According to GLLB-SC, ordered MgSnP₁.₅As₀.₅ (C2) has an electron band mass of 0.16 m_e.

At the r²SCAN+rVV10 level, F (Fmmm) (P = 2 GPa) shows an electron band mass of 1.44 m_e.